Calculated properties

HgSnBi2 in Fm-3m, (110) surface, 13.5 Å film; DFT (r2SCAN); nearest-neighbor distance averaged over all atoms 3.171 angstrom; height difference between the highest and lowest nuclei in the film 12.20 angstrom; minimum distance between any two atoms 3.088 angstrom
Pt6Ni5Al(100) surface in C2/m, 6.5 Å thick film; DFT (PBEsol); nearest-neighbor distance averaged over all atoms 2.556 angstrom; height difference between the highest and lowest nuclei in the film 4.285 angstrom; minimum distance between any two atoms 2.546 angstrom
Ca2CdAsBi(010) surface in Cmc2_1, 8.1 Å thick film; hybrid DFT (HSE06); nearest-neighbor distance averaged over all atoms 2.813 angstrom; height difference between the highest and lowest nuclei in the film 6.351 angstrom; minimum distance between any two atoms 2.633 angstrom
Cd2OSe(110) surface in Cmc2_1, 7.2 Å thick film; DFT (r2SCAN); nearest-neighbor distance averaged over all atoms 2.241 angstrom; height difference between the highest and lowest nuclei in the film 7.148 angstrom; minimum distance between any two atoms 2.083 angstrom
EuI2 in Pbca, (001) surface, 8.1 Å film; DFT (PBEsol); nearest-neighbor distance averaged over all atoms 3.103 angstrom; height difference between the highest and lowest nuclei in the film 6.563 angstrom; minimum distance between any two atoms 3.046 angstrom
CoAgAl2 in Fm-3m, (110) surface, 4.2 Å film; DFT (r2SCAN); nearest-neighbor distance averaged over all atoms 2.468 angstrom; height difference between the highest and lowest nuclei in the film 2.607 angstrom; minimum distance between any two atoms 2.393 angstrom
ScO(10-10) surface in R-3m, 9.5 Å thick film; DFT (r2SCAN); nearest-neighbor distance averaged over all atoms 2.030 angstrom; height difference between the highest and lowest nuclei in the film 9.524 angstrom; minimum distance between any two atoms 1.934 angstrom
Au8AgZn6(10-11) surface in R-3, 11.9 Å thick film; DFT (r2SCAN); nearest-neighbor distance averaged over all atoms 2.586 angstrom; height difference between the highest and lowest nuclei in the film 9.555 angstrom; minimum distance between any two atoms 2.497 angstrom
YIn6(100) surface in P4/nbm, 9.8 Å thick film; DFT (r2SCAN); nearest-neighbor distance averaged over all atoms 2.923 angstrom; height difference between the highest and lowest nuclei in the film 8.855 angstrom; minimum distance between any two atoms 2.753 angstrom
CeOsSi3(100) surface in I4mm, 12.5 Å thick film; DFT (r2SCAN); nearest-neighbor distance averaged over all atoms 2.486 angstrom; height difference between the highest and lowest nuclei in the film 10.60 angstrom; minimum distance between any two atoms 2.299 angstrom
Pd8SbP2(100) surface in C2/m, 7.1 Å thick film; DFT (r2SCAN); nearest-neighbor distance averaged over all atoms 2.369 angstrom; height difference between the highest and lowest nuclei in the film 6.081 angstrom; minimum distance between any two atoms 2.307 angstrom
anti-PbCl2-type Rb2Te(110) surface, 9.4 Å thick film; hybrid DFT (HSE06); nearest-neighbor distance averaged over all atoms 3.563 angstrom; height difference between the highest and lowest nuclei in the film 8.287 angstrom; minimum distance between any two atoms 3.497 angstrom